Simulation summary

Compound, Space group, Method, Result
tetragonal HfTi₂AuN, P4/mmm, DFT (r2SCAN), 2p orbital population per N atom (occupied states) 4.1; DOS-weighted average of E − EF over occupied N 2p states -5.46 eV
tetragonal LaBi₂O₄F, P4/mmm, DFT (r2SCAN), 5d orbital population per La atom (occupied states) 1.1; occupied La 5d band center relative to the valence band maximum -2.49 eV; 4f orbital population per La atom (occupied states) 0.2; occupied La 4f band center relative to the valence band maximum -1.23 eV; 6s orbital population per Bi atom (occupied states) 1.7; occupied Bi 6s band center relative to the valence band maximum -8.07 eV